1. SrCdZnAs2 in P3m1, #156: DFT-PBEsol average volume per atom 23.5 Å³ per atom